{"formula": "amorphous indium gallium zinc oxide with an atomic ratio of In:Ga:Zn = 1:3:6", "case": "Zn atom (neighbours O at 1.98, 2.02 and 2.03 Å; H at 1.69 Å; nearest metal Zn at 2.86 Å; 1.69 Å from the defect) at an O vacancy holding one H (charge -1; as H on metal; the missing O was bonded to 1 Ga and 3 Zn; nearest metals Zn at 1.5 Å, Ga at 1.7 Å, Zn at 2.0 Å, Zn at 2.3 Å and Ga at 3.5 Å)", "xc": "HSE06 on r²SCAN geometries", "remark": "such values missed their lab check; a learned potential made the glass; metals trap two of the electrons, and in HSE06 such forms are almost never as stable as charge +1", "⁶⁷Zn C_Q [MHz]": 27.5, "EFG asymmetry parameter η": 0.34}
{"formula": "amorphous In-Ga-Zn oxide (In:Ga:Zn = 1:3:2)", "case": "Zn atom (bonded to 4 O; 3.74 Å from the defect) at interstitial H (charge -1; as a hydroxyl; nearest metals Ga at 2.3 Å, Zn at 2.4 Å, Zn at 2.7 Å, In at 2.8 Å and Ga at 2.8 Å)", "xc": "r²SCAN", "remark": "such values missed their lab check; a learned potential made the glass; metals trap two of the electrons, and in HSE06 such forms are almost never as stable as charge +1; includes a lasting rearrangement of the glass; the sign means little, as η is near 1", "⁶⁷Zn C_Q [MHz]": 19.5, "EFG asymmetry parameter η": 0.90}
{"formula": "amorphous indium gallium zinc oxide with an atomic ratio of In:Ga:Zn = 2:1:3", "case": "Zn atom (bonded to 4 O; to 5 O without the defect; 2.44 Å from the defect) at an O vacancy (charge 0; the missing O was bonded to 1 Ga and 3 Zn; nearest metals Ga at 1.6 Å, Zn at 1.7 Å, Zn at 1.9 Å, Zn at 2.4 Å and Zn at 3.4 Å)", "xc": "r²SCAN", "remark": "such values missed their lab check; a learned potential made the glass", "⁶⁷Zn C_Q [MHz]": -19.2, "EFG asymmetry parameter η": 0.73}
{"formula": "amorphous In-Zn-O with In:Zn = 1:3", "case": "Zn atom (bonded to 4 O at 1.95 to 2.18 Å), defect-free quenched configuration #5", "xc": "LAK on r²SCAN geometries", "remark": "such values missed their lab check; a learned potential made the glass", "⁶⁷Zn C_Q [MHz]": -25.1}
{"formula": "amorphous Ga-Zn oxide (Ga:Zn = 1:1)", "case": "Zn atom (with a share of the trapped electrons; neighbours O at 1.97, 1.99 and 2.05 Å; nearest metal Ga at 2.34 Å; 2.59 Å from the defect) at interstitial H (charge -1; as a hydroxyl; nearest metals Zn at 2.5 Å, Zn at 2.6 Å, Zn at 3.0 Å, Ga at 3.0 Å and Zn at 3.2 Å)", "xc": "LAK on r²SCAN geometries", "remark": "such values missed their lab check; a learned potential made the glass; metals trap two of the electrons", "⁶⁷Zn C_Q [MHz]": -28.1, "EFG asymmetry parameter η": 0.39}
{"formula": "amorphous indium gallium zinc oxide with an atomic ratio of In:Ga:Zn = 3:2:1", "case": "Zn atom (bonded to 4 O; 3.64 Å from the defect) at an O vacancy (charge 0; the missing O was bonded to 1 In, 1 Ga and 1 Zn; nearest metals In at 1.8 Å, Ga at 2.5 Å, Zn at 2.6 Å, Zn at 2.7 Å and In at 3.3 Å)", "xc": "HSE06 on r²SCAN geometries", "remark": "such values missed their lab check; a learned potential made the glass; it may ionize in a larger cell; the sign means little, as η is near 1", "⁶⁷Zn C_Q [MHz]": -19.0}
{"formula": "amorphous In-Ga-Zn oxide (In:Ga:Zn = 1:1:2)", "case": "Zn atom (bonded to 4 O at 1.83 to 2.34 Å), defect-free, quenched sample 7", "xc": "r²SCAN with semicore states", "remark": "such values missed their lab check; a learned potential made the glass", "⁶⁷Zn C_Q [MHz]": 42.9}
{"formula": "InGaZnO4 (amorphous)", "case": "Zn atom (bonded to 5 O; 2.41 Å from the defect) at an O vacancy with one H 2.4 Å away (charge -1; as H on metal; the missing O was bonded to 3 In and 1 Ga; the metals nearest to the vacant site are Ga at 1.4 Å, In at 1.9 Å, In at 2.1 Å, In at 2.5 Å and Ga at 3.4 Å)", "xc": "LAK on r²SCAN geometries", "remark": "such values missed their lab check; a learned potential made the glass; it may ionize in a larger cell; metals trap two of the electrons, and in HSE06 such forms are almost never as stable as charge +1; the sign means little, as η is near 1", "⁶⁷Zn C_Q [MHz]": 5.7}
{"formula": "amorphous In-Zn-O with In:Zn = 1:2", "case": "Zn atom (bonded to 3 O; to 4 O without the defect; 2.74 Å from the defect) at interstitial H (charge -1; as a hydroxyl; nearest metals Zn at 2.2 Å, In at 2.5 Å, Zn at 2.5 Å, Zn at 2.6 Å and Zn at 2.7 Å)", "xc": "HSE06 on r²SCAN geometries", "remark": "such values missed their lab check; a learned potential made the glass; it may ionize in a larger cell; metals trap two of the electrons, and in HSE06 such forms are almost never as stable as charge +1; includes a lasting rearrangement of the glass", "⁶⁷Zn C_Q [MHz]": 8.6}
{"formula": "amorphous In-Zn-O with In:Zn = 1:1", "case": "Zn atom (bonded to 4 O; 3.90 Å from the defect) at an O vacancy holding two H (charge 0; as two H on metals; the missing O was bonded to 3 In; nearest metals In at 1.9 Å, In at 2.3 Å, In at 2.4 Å, Zn at 3.2 Å and Zn at 3.3 Å)", "xc": "HSE06 on r²SCAN geometries", "remark": "such values missed their lab check; a learned potential made the glass; includes a lasting rearrangement of the glass", "⁶⁷Zn C_Q [MHz]": 35.5}
{"formula": "amorphous indium gallium zinc oxide with an atomic ratio of In:Ga:Zn = 1:2:1", "case": "Zn atom (bonded to 5 O; 3.41 Å from the defect) at an O vacancy (charge +2; the missing O was bonded to 1 In, 1 Ga and 1 Zn; nearest metals Ga at 1.9 Å, Zn at 2.1 Å, In at 3.0 Å, In at 3.1 Å and In at 3.4 Å)", "xc": "r²SCAN", "remark": "such values missed their lab check; a learned potential made the glass; the structure isn't a minimum in HSE06; includes a lasting rearrangement of the glass", "⁶⁷Zn C_Q [MHz]": -11.2, "EFG asymmetry parameter η": 0.65}
{"formula": "amorphous Ga-Zn oxide (Ga:Zn = 1:2)", "case": "Zn atom (bonded to 4 O; 3.95 Å from the defect) at an O vacancy with one H 3.9 Å away (charge -1; as H on metal; the missing O was bonded to 1 Ga and 3 Zn; the metals nearest to the vacant site are Zn at 1.5 Å, Zn at 1.6 Å, Zn at 1.8 Å, Zn at 2.0 Å and Zn at 3.3 Å)", "xc": "HSE06 on r²SCAN geometries", "remark": "such values missed their lab check; a learned potential made the glass; metals trap two of the electrons, and in HSE06 such forms are almost never as stable as charge +1", "⁶⁷Zn C_Q [MHz]": 23.6}
{"formula": "amorphous indium gallium zinc oxide with an atomic ratio of In:Ga:Zn = 2:1:2", "case": "Zn atom (bonded to 4 O; 2.40 Å from the defect) at interstitial H (charge -1; as a hydroxyl; nearest metals Zn at 2.3 Å, Zn at 2.4 Å, In at 2.4 Å, Zn at 2.5 Å and Ga at 3.3 Å)", "xc": "r²SCAN", "remark": "such values missed their lab check; a learned potential made the glass; it may ionize in a larger cell; metals trap two of the electrons, and in HSE06 such forms are almost never as stable as charge +1", "⁶⁷Zn C_Q [MHz]": -16.8, "EFG asymmetry parameter η": 0.13}
{"formula": "amorphous indium gallium zinc oxide with an atomic ratio of In:Ga:Zn = 3:1:1", "case": "Zn atom (bonded to 4 O; to 5 O without the defect; 2.07 Å from the defect) at an O vacancy with one H 3.9 Å away (charge +1; as H on metal; the missing O was bonded to 1 In and 3 Zn; the metals nearest to the vacant site are Zn at 2.0 Å, Zn at 2.1 Å, Zn at 2.4 Å, In at 2.5 Å and In at 3.0 Å)", "xc": "HSE06 on r²SCAN geometries", "remark": "such values missed their lab check; a learned potential made the glass", "⁶⁷Zn C_Q [MHz]": -19.4}
{"formula": "amorphous Ga-Zn-O with Ga:Zn = 1:5", "case": "Zn atom (bonded to 4 O at 1.92 to 2.06 Å), defect-free quenched configuration #3", "xc": "r²SCAN with semicore states", "remark": "such values missed their lab check; a learned potential made the glass", "⁶⁷Zn C_Q [MHz]": -23.2}
{"formula": "amorphous indium gallium zinc oxide with an atomic ratio of In:Ga:Zn = 10:1:1", "case": "Zn atom (bonded to 5 O; to 4 O without the defect; 2.46 Å from the defect) at interstitial H (charge -1; as a hydroxyl; nearest metals Zn at 2.5 Å, In at 2.6 Å, In at 2.8 Å, In at 2.9 Å and In at 3.3 Å)", "xc": "LAK on r²SCAN geometries", "remark": "such values missed their lab check; a learned potential made the glass; it may ionize in a larger cell; metals trap two of the electrons, and in HSE06 such forms are almost never as stable as charge +1", "⁶⁷Zn C_Q [MHz]": -24.5}